Calculated properties

the second transition state in the aqueous cleavage of the Si-Si bond of Si(OH)3-SiF3 (a cluster model of silicon) by HF, 3 further explicit waters, etchant at 1 mol/L, associative path; at this point: Si-Si breaks by B3LYP-D4/C-PCM -> d(Si–Si) for the bond to the leaving group 2.949 Å, magnitude of the imaginary frequency ν‡ 106 cm^-1
the second intermediate in the aqueous cleavage of the Si-Si bond of SiH2F-SiH3 (a cluster model of silicon) by F⁻ with NH4⁺, 3 further explicit waters, etchant at 1 mol/L, its parts already together, associative path; at this point: with the bond broken and a new group on the center by B3LYP-D4/C-PCM -> d(Si–Si) for the bond to the leaving group 4.454 Å, Si–O distance to the incoming group 1.918 Å, angle of the new bond relative to the bond to the leaving group 39 °
second TS for breaking the Si-Si bond of Si(OH)3-SiH(SiH3)2 (model cluster for silicon) by F⁻ ion in water, 3 further explicit waters, etchant at 1 mol/L, associative path; at this point: Si-Si breaks by B3LYP-D4/C-PCM -> d(Si–Si) for the bond to the leaving group 2.781 Å, magnitude of the imaginary frequency ν‡ 76 cm^-1
first transition state in the aqueous oxidation of the Si-Si bond of SiH2(SiH3)-SiH3 (a cluster model of silicon) by HO2⁻, 6 further explicit waters, etchant at 1 mol/L, multistep oxidation; at this point: Si-O forms by B3LYP-D4/C-PCM -> d(Si–Si) for the bond to the leaving group 2.344 Å, magnitude of the imaginary frequency ν‡ 74 cm^-1
intermediate in the aqueous cleavage of the Si-Si bond of SiH(SiH3)F-SiH3 (a cluster model of silicon) by acid hydrolysis with H3O⁺, 3 further explicit waters, etchant at 1 mol/L, associative path; at this point: adduct by B3LYP-D4/C-PCM -> d(Si–Si) for the bond to the leaving group 2.346 Å, Si–O distance to the incoming group 2.341 Å, angle of the new bond relative to the bond to the leaving group 81 °